Simulation summary

Q: What does r²SCAN give for Al on Si's site near the interface of SiO2 on the polar faces of 4H-SiC (1.3 Å into the amorphous SiO2 from interface 2, the C face, (000-1), of 4H-SiC against SiO2, at a site bonded to 1 C + 3 O) (remark: one site in one model; the same calculation in HSE06 missed its lab check)?
A: The effective correlation energy U (charge 0) is 0.54 eV.